Ba2InGaS5 (Cmc21) by r2SCAN+rVV10 -> elastic constant (C44) 19.3 GPa, elastic constant (C55) 35.6 GPa, elastic constant (C66) 29.8 GPa
IrSbAs (P2₁/c, #14) by r²SCAN -> elastic constant (C11) 275 GPa, elastic constant (C12) 77.7 GPa, elastic constant (C13) 79.7 GPa, elastic constant (C22) 339 GPa, elastic constant (C23) 68.6 GPa, elastic constant (C33) 286 GPa
EuV₂O₆ (C2/m, #12) by r²SCAN -> elastic constant (C11) 43.6 GPa, elastic constant (C12) 5.8 GPa, elastic constant (C13) 25.8 GPa, elastic constant (C22) 169 GPa, elastic constant (C23) 35.5 GPa, elastic constant (C33) 63.3 GPa
ZnIn₅Se₈ (F-43m, #216) by r2SCAN+rVV10 -> elastic constant (C11) 70.6 GPa, elastic constant (C12) 55.9 GPa, elastic constant (C44) 24.5 GPa
Cu₃(AsO₄)₂ (P-1, #2) by r²SCAN -> elastic constant (C45) -9.9 GPa, elastic constant (C46) 10.4 GPa, elastic constant (C56) -17.1 GPa
CaLa2GeN (P4/mmm) by r²SCAN -> elastic constant (C11) 156 GPa, elastic constant (C12) 35.9 GPa, elastic constant (C13) 36.5 GPa, elastic constant (C33) 130 GPa, elastic constant (C44) 46.0 GPa, elastic constant (C66) 33.8 GPa
Ba₂CaCu₄O₈ (Cmmm, #65) by r²SCAN -> elastic constant (C11) 277 GPa, elastic constant (C12) 84.1 GPa, elastic constant (C13) 101 GPa, elastic constant (C22) 120 GPa, elastic constant (C23) 59.4 GPa, elastic constant (C33) 174 GPa
InS (Pnnm, #58) by r²SCAN -> elastic constant (C44) 18.3 GPa, elastic constant (C55) 19.4 GPa, elastic constant (C66) 30.1 GPa
Ca2RhCu3 (R-3m) by r²SCAN -> elastic constant (C11) 134 GPa, elastic constant (C12) 64.6 GPa, elastic constant (C13) 64.7 GPa, elastic constant (C33) 154 GPa, elastic constant (C44) 40.7 GPa, elastic constant (C14) 10.2 GPa
LiFeMo₂O₈ (P-1, #2) by r2SCAN+U -> elastic constant (C45) -2.6 GPa, elastic constant (C46) -3.9 GPa, elastic constant (C56) 1.6 GPa
SrMg2In (Cmcm) by r²SCAN -> elastic constant (C11) 55.7 GPa, elastic constant (C12) 21.2 GPa, elastic constant (C13) 20.7 GPa, elastic constant (C22) 61.7 GPa, elastic constant (C23) 9.5 GPa, elastic constant (C33) 75.7 GPa
Ca₂CdAs₂ (Cmc2₁, #36) by r2SCAN+rVV10 -> elastic constant (C44) 28.0 GPa, elastic constant (C55) 38.4 GPa, elastic constant (C66) 39.8 GPa
Gd₂SnS₅ (Pbam, #55) by r²SCAN -> elastic constant (C11) 125 GPa, elastic constant (C12) 44.3 GPa, elastic constant (C13) 46.9 GPa, elastic constant (C22) 147 GPa, elastic constant (C23) 64.5 GPa, elastic constant (C33) 161 GPa
Ba₃GaAlGe₂ (Imm2, #44) by r²SCAN -> elastic constant (C11) 87.2 GPa, elastic constant (C12) 14.6 GPa, elastic constant (C13) 17.1 GPa, elastic constant (C22) 69.5 GPa, elastic constant (C23) 23.3 GPa, elastic constant (C33) 62.4 GPa
Ba₂Rh₅Sn₄ (Fmmm, #69) by r²SCAN -> elastic constant (C44) 27.2 GPa, elastic constant (C55) 58.2 GPa, elastic constant (C66) 35.9 GPa
Fe₅Co₂ (P-1, #2) by r²SCAN -> elastic constant (C44) 119 GPa, elastic constant (C55) 89.0 GPa, elastic constant (C66) 90.9 GPa, elastic constant (C14) 2.0 GPa, elastic constant (C15) -3.0 GPa, elastic constant (C16) 1.8 GPa